Calculated properties

BSe (space group R3̄m)
functional: PET-OMAD-S+D3(BJ) (machine-learned potential)
remark: without LO-TO splitting
highest Γ-point phonon frequency: 1027 cm-1

Cd₅HgS₄Te₂ (space group P1)
functional: PET-MAD-S 1.6 (machine-learned potential)
lowest optical phonon frequency at Γ (imaginary shown as negative): 28.18 cm-1